Calculated properties

rhombohedral Zr$_{2}$C [R$\bar{3}$m] | vdW-DF-cx | volume per atom: 16.8 A^3/atom
Ag2ZnSiSe3S [Cm] | strained cells' stresses (r2SCAN) | longitudinal modulus used as AMSET input: 84 GPa
Fe3GaAl [R-3m], (10-11) surface | DFT (r2SCAN) | surface energy σ: 1.80 J/m²
ilmenite CdSnO$_{3}$ [R$\bar{3}$] | hybrid DFT (HSE06) | net magnetization: 0.00 Bohr magnetons per atom
tetragonal ordered InSb$_{0.5}$As$_{0.5}$ [P$\bar{4}$m2], (100)-oriented surface | DFT (r2SCAN) | surface energy σ: 0.48 J/m²
hexagonal Mg$_{2}$RhGe [P6$_{3}$/mmc] | r2SCAN+rVV10 | a-axis plasma frequency: 6.23 eV | plasma frequency along the b axis: 6.23 eV | c-axis plasma frequency: 1.52 eV | maximum directional plasma frequency ω$_{p}$,max: 6.23 eV
cubic Lu$_{2}$ZnSe$_{4}$ [Fd$\bar{3}$m], (100)-oriented surface | DFT (r2SCAN) | E$_{vac}$ − E$_{VBM}$: 5.69 eV
monoclinic MgCd$_{2}$Te$_{3}$ [Cc], temperature: 300, mass of: Mg, mass: 112.4 | Boltzmann equation in r2SCAN+rVV10, with Mg's mass set to 112.4 | four-phonon scattering fraction for heat-carrying modes at 300 K from the Boltzmann transport equation with r2SCAN and an altered atomic mass for one element: 29.5 % | mean free path above which phonons carry half of the heat at 300 K (Boltzmann transport equation, r²SCAN, altered mass for one element): 132.6 nm | lattice thermal conductivity along the a axis at 300 K from the Boltzmann transport equation in r2SCAN with the atomic mass of one element changed: 4.43 W/(m K) | phonon thermal conductivity along the b axis at T = 300 K from r²SCAN Boltzmann transport calculations with the mass of one atomic species modified: 4.28 W/(m K) | r²SCAN Boltzmann transport lattice thermal conductivity κ$_{lat}$ along c at 300 K with an artificial mass for one element: 4.59 W/(m K)